r2SCAN run on NaSbTeO₆ in P312, trigonal, temperature: 300 finished: 4-phonon to total scattering rate ratio for heat-carrying modes (phonon BTE, r2SCAN, 300 K) = 11 %, cutoff MFP giving half of the total lattice thermal conductivity at 300 K by the BTE with the r2SCAN meta-GGA = 54.0 nm
r²SCAN+D4 run on La₂GeBr₂ in R3̄m, rhombohedral, temperature: 300 finished: 4-phonon to total scattering rate ratio for heat-carrying modes (phonon BTE, r2SCAN, 300 K) = 11 %, cutoff MFP giving half of the total lattice thermal conductivity at 300 K by the BTE with the r2SCAN meta-GGA = 34.1 nm